Task: estimate the hybrid DFT (HSE06) result for PdPtSe2 (space group P42/m).
Answer: calculated band gap 0.62 eV

Task: estimate the hybrid DFT (HSE06) result for Ag2NiO3 (space group Cm).
Answer: calculated band gap 1.09 eV